First-principles data

HSE06 predicts that an O vacancy with added NH near the interface of amorphous Al2O3 on amorphous InGaZnO4 (2.0 Å into the amorphous Al2O3 from interface 1) (remark: one site in one model; a lower structure may be missing; includes a wider rearrangement of the stack; not checked against measurements) has a binding energy (positive if bound) relative to a free NH radical (charge +2 before and after) of 2.87 eV, a binding energy (positive if bound) relative to a free NH radical (Fermi level at the VBM of amorphous InGaZnO4) of 4.14 eV and a binding energy (positive if bound) relative to a free NH radical (Fermi level at mid-gap of amorphous InGaZnO4) of 2.87 eV.
r2SCAN gives a vacant O site with NH introduced, near the interface of amorphous HfO2 on amorphous InGa3Zn2O8 (in the amorphous InGa3Zn2O8, 0.7 Å away from interface 1) (remark: one site in one model; includes a wider rearrangement of the stack; the passivant doesn't stay bonded at the defect; not checked against measurements) a binding energy (positive if bound) relative to a free NH radical (charge +1 before and after) of 3.44 eV.